Simulation summary

## Ba₂ZnH₆ (space group P3̄m1, No. 164), +2.4% biaxial strain in the (0001) plane, other dimensions held
DSH results
calculated bandgap: 3.16 eV

## InAl₃AsSb₃ (space group R3m, No. 160)
HSE06 results
calculated bandgap: 1.05 eV

## h-boron nitride
HSE06 results
calculated bandgap: 5.53 eV
experiment: band gap = 5.96 eV (hexagonal, indirect)

## Sc₅BN₆ (space group P2/m, No. 10)
r²SCAN0 results
calculated bandgap: 2.13 eV